Simulation summary

formula  space group  case  functional  result
Nb2CN  R-3m  -  DFT (LDA)  calculated band-gap energy 0.0 eV
Cd3SeTe2  #44  keeping the Hg3SeTe2 lattice  DFT (LDA)  bulk elastic modulus 45 GPa
IrPdPt2Si4  #6  -  DFT (PBEsol)  shortest bond length from Pd to its first coordination sphere 2.396 Å; longest Pd–neighbour distance in the first coordination sphere 2.913 Å
V3Sn2O9  Cc  -  PBE+U  unit-cell parameter a 7.953 Å; length of lattice vector b 16.77 Å; lattice parameter c 7.182 Å; angle between the a and c axes of the conventional cell 120.4 °